{"formula": "clean GaAs(110)", "case": "surface As atom (bonded to 3 Ga, and to Si of the adsorbate; 0.4 Å below the adsorbate-free surface's top heavy atom) beside reacted SiCl4 (split into Cl3Si (on As) and Cl (on Ga)), coverage 0.74 per nm²", "xc": "r²SCAN+rVV10", "remark": "other products may be lower", "shortest bond length As-Ga [Å]": 2.46, "longest bond length As-Ga [Å]": 2.57, "bond length As-Si (to the adsorbate) [Å]": 2.32}